Calculated properties

Formula & Space group & Case & Theory & Result \\
\hline
AlInO$_{3}$ & Cm & - & mBJ & CBM effective mass 0.38 m_0 \\
GeN$_{2}$OSi(0 0 1) surface & P2$_{1}$ & 19.2 Å slab & r²SCAN+D3(BJ)-ATM & E$_{surf}$ 1.80 J/m^2 \\
PtNiSi2 & P4mm & - & DFT-PBEsol & density of states within about 0.4 eV of the Fermi energy 0.251 states/eV per atom \\
Sc5GaN6 & C2/m & Mg substituting for Sc (site 1 of 3), 1 in 10 & DFT-r2SCAN & theoretical largest gap near E$_{F}$ 1.062 eV; theoretical energy separation between the highest filled and lowest empty states 0.000 eV \\